Simulation summary

Crystal; Case; Method; Voronoi atomic spin population ρ [electrons]
c-elemental silicon; Cd_Si, charge +1, spin 3/2, about Td symmetry, nucleus: Cd with 4 Si at 2.58 Å, part of the defect and with the most spin; r2SCAN on HSE06 geometries; 0.314